DFT (PBEsol) gives the (100) orthorhombic NiGe surface (10.6 Å film) a work function φ of 4.72 eV.